Simulation summary

Within TASK on r²SCAN geometries, the 3C polytype of SiC (F-43m) in which boron substitutes for 0.926% of the silicon atoms (4.5×10²⁰ dopants per cm³) (neutral dopants in a periodic supercell, undoped r2SCAN lattice parameters, without SOC) (remark: not checked against measurements) is found to have a Fermi level depth below the valence band maximum (undoped host, rigid-band approximation, same hole concentration) of 0.068 eV and an electronic density of states at EF from the undoped band structure, held rigid with the same number of valence band holes of 9.1e+21 per eV per cm³.